Simulation summary

harmonic transition-state theory on optB88-vdW//rev-vdW-DF2 run on HCOOH* dissociation to CHOH* + O* on F/Mo(110) with 10.7 F atoms/nm², 1.12 nm² surface supercell (remark: the same calculation in rev-vdW-DF2 missed its lab check on clean surfaces' barriers; the layer rearranges into a higher form than its reference, and a lower one may exist; the layer has a lower arrangement that the search missed; the barrier may be far too high, as the top wasn't joined to the reactant; no saddle, as the path falls straight to the products) finished: log10 k_fwd (s⁻¹) at 200 °C = 8.3, log10 k_fwd (s⁻¹) at 300 °C = 9.1, log10 k_fwd (s⁻¹) at 400 °C = 9.7, log10 of the reverse rate constant in s⁻¹ at 300 °C, per site at unit coverages = -0.8
DFT (r2SCAN) run on amorphous InGaZnO4, O atom (bonded to 2 In and 1 Ga; to 3 In and 1 Ga without the defect; 2.89 Å from the defect) at an O vacancy holding one H (charge -1; as H on metal; the missing O was bonded to 1 In, 2 Ga and 1 Zn; nearest metals Ga at 2.0 Å, Zn at 2.0 Å, Ga at 2.2 Å, In at 2.4 Å and Zn at 3.3 Å) (remark: such values missed their lab check; a learned potential made the glass; it may ionize in a larger cell; metals trap two of the electrons, and in HSE06 such forms are almost never as stable as charge +1) finished: ¹⁷O quadrupole coupling constant (C_Q) = -4.91 MHz, EFG asymmetry parameter η = 0.71
DFT-PBEsol run on amorphous SiO2 with 4.1 OH per nm², band of the Si-O stretch of OH bonded to Si (mixed with the motion of the slab's own bonds; bend of OH bonded to Si; one mode per cell) at the reacting site after the step O-H* + SiHCl3 → O-SiHCl2* + HCl, 1.5 nm² cell (remark: not checked against measurements; one small patch, and a learned potential made the glass; the product may have lower forms; less sure, as it couples to atoms that were held; rough, from few k-points) finished: total in-plane IR intensity per cell (both components added) = 32 km/mol
optB88-vdW//r2SCAN+rVV10 run on amorphous Al2O3 with 7.2×10¹⁴ OH/cm², reaction C6H5FN* + H* → FC6H4NH2 at a full inhibitor layer of FC6H4NH2 (bound by FC6H4NH2 + OH* → C6H5NF* + H2O; 3.6 per nm²), 1.11 nm² surface unit cell (remark: r2SCAN+rVV10 missed its lab check on layers' densities and losses; one patch of a glass that a learned potential made; the slab has a lower form) finished: activation energy Ea = 0.79 eV, reaction energy to the adsorbed products = 0.21 eV, energy change of reaction, with the gaseous product released from the surface = 1.50 eV, byproduct desorption energy, E_des = 1.29 eV